We ran r2SCAN+rVV10 on PtNi3O6 in R3 (remark: not the ground state) and found that its formation energy is -1.0 eV per atom.